First-principles data

At the MS1 level, orthorhombic AuInPd5Sb (Amm2) shows a DOS near E_F (about ±0.4 eV) of 0.405 states/eV per atom and a mixing energy relative to Pd6InSb and Au6InSb in the P-6m2 structure of -23.35 meV/atom.
According to r2SCAN+rVV10+SOC, IrCuAl2 (Fm-3m) has a DOS near E_F (about ±0.4 eV) of 0.357 states/eV per atom.
At the DFT-PBEsol level, orthorhombic AgBa2CuLa2O8 (Amm2) (remark: doubtful: it relaxed to a cell whose proportions differ from the given one's by over 8%) shows a DOS near E_F (about ±0.4 eV) of 0.248 states/eV per atom and a mixing energy relative to BaLaCuO4 and BaLaAgO4 in the I4mm structure of -6.235 meV/atom.
According to DFT-PBEsol, a neutral Rh-on-Pt antisite in Rh2Pt (Pnma) (24-atom cell) has a DOS near E_F (about ±0.4 eV) of 1.520 states/eV per atom.
At the DFT-r2SCAN level, a neutral Ti-on-Hf antisite defect (Ti_Hf) (4-fold site) in monoclinic C5Hf2Ti6 (Cm) (26-atom simulation cell) shows a DOS near E_F (about ±0.4 eV) of 0.468 states/eV per atom.
According to BLYP, a neutral Zn vacancy (V_Zn) in rhombohedral CuRh2Sc4Zn (R-3m) (32-atom simulation cell) has a DOS near E_F (about ±0.4 eV) of 0.702 states/eV per atom.
According to HISS+SOC, Y replacing La (Y_La) in rhombohedral La2Ni3Ru (R-3m) (1 in every 8 substituted) has a DOS near E_F (about ±0.4 eV) of 0.513 states/eV per atom.
According to r2SCAN+SOC, the neutral W self-interstitial (W_i) in trigonal IrNbO9W (P3) (36-atom simulation cell) has a DOS near E_F (about ±0.4 eV) of 0.321 states/eV per atom.
At the DFT-PBEsol level, Nb substituting for Zr in Mg2ZrRh4Ge (P4/mmm) (1 in 4) shows a DOS near E_F (about ±0.4 eV) of 0.341 states/eV per atom.
At the HISS level, Cd substituting for Mg in Mg2Rh5ZnB2 (P4/mbm) (1 in 8) shows a DOS near E_F (about ±0.4 eV) of 0.241 states/eV per atom.
At the DFT-HSE06 level, neutral C at an interstitial site (C_i) in trigonal Al8HfSc3 (P3m1) (36-atom simulation cell) shows a DOS near E_F (about ±0.4 eV) of 0.365 states/eV per atom.
According to optB88-vdW, Ir replacing Co (Ir_Co) in rhombohedral CoPd5 (R32) (1 in every 4 substituted) has a DOS near E_F (about ±0.4 eV) of 1.488 states/eV per atom, a DOS spin polarization near E_F of -35.45 %, a net μ_spin per cell of 13.24 μ_B and a maximum local spin moment of 2.117 μ_B.